Simulation summary

DFT-PBE gives NbW2ReSe8 (space group Pmm2) (on the lattice of NbW2ReS8) a calculated smallest direct gap of 0.859 eV.